First-principles data

* ZrTa2Ir9 (P4/mmm), neutral V(Ir) (site 3 of 4), 24-atom supercell: DFT-r2SCAN average outward displacement of the defect's nearest neighbors -0.027 angstrom, maximum host-atom displacement Δr_max 0.049 angstrom
* Ba3LaAu4 (P4/mmm), Ga(Au) (8-fold site), 1-in-16 replacement: DFT-r2SCAN density of states within about 0.4 eV of the Fermi energy 0.717 states/eV per atom
* Hf2ZnC (R-3m), neutral V(C), 28-atom supercell, referenced to the pure elements: DFT (LDA) (remark: doubtful: it includes the strain energy of another functional's geometry) formation energy E_f 3.34 eV
* AlB2As2Sb (P3m1): AFQMC E_coh 4.046 eV per atom
* La3Ga3Al (P-1), neutral Al vacancy, 28-atom cell: r2SCAN+D4+SOC density of states within about 0.4 eV of the Fermi energy 0.700 states/eV per atom
* KAlSTe (I212121): DFT-PBEsol shear modulus (VRH average) 10.94 GPa, Hill-averaged Young's modulus 28.70 GPa, Poisson's ratio (Hill) 0.311, longitudinal wave speed c_L in a polycrystal 3.590 km/s, transverse sound velocity v_t of the polycrystalline aggregate 1.879 km/s, Debye temperature from elastic constants 200.9 K
* Mg3PtPd, slab cut parallel to the (001) plane, approximately 9 Å in thickness, {110}-oriented with respect to the parent tetragonal axes: HSE12s density of states within about 0.2 eV of the Fermi energy 0.312 states/eV per atom
* CsRbTl2I4 (P2/m), Pb(Tl) (site 1 of 2), 1-in-8 replacement: BEEF-vdW total spin moment per cell 1 μ_B, largest local spin magnetic moment μ_spin 0.303 μ_B
* Hg2Zn4STe5 (Cm), neutral Hg-on-Zn antisite (site 4 of 4), 36-atom cell, from the pure elements: DFT-r2SCAN formation energy E_f 0.91 eV
* Pt3NiO8 (R-3m), 2D sheet, 1-layer slab: r2SCAN+rVV10 E_vac − E_VBM 7.57 eV
* RbLiCd3O4 (Cm): DFT-r2SCAN length of lattice vector a 11.99 angstrom, b-axis length 3.687 angstrom, unit cell dimension c 8.639 angstrom
* CdVO3 (Pnma), (100) surface, 14.3 Å thick film: PET-OMat-S (machine-learned potential) surface energy σ 0.60 J m-2
* BeHgS2 (R3m), (11-20) surface, 7.5 Å thick film: MS-PBEl E_vac − E_VBM 5.89 eV
* Ba3PtO4 (I4/mmm), neutral V(Pt), 32-atom supercell: DFT-r2SCAN average outward displacement of the defect's nearest neighbors 0.144 angstrom, maximum host-atom displacement Δr_max 2.258 angstrom
* MnAl (Pm-3m), Co(Mn), 1-in-16 replacement: r2SCAN+rVV10 density of states within about 0.4 eV of the Fermi energy 0.516 states/eV per atom, spin polarization ratio near the Fermi energy -34.06 %, total spin moment per cell 48.92 μ_B, largest local spin magnetic moment μ_spin 3.419 μ_B
* CrCo4 (I4/m), (110) surface, 3.9 Å thick film: DFT-PBEsol (remark: doubtful) surface energy σ 3.33 J m-2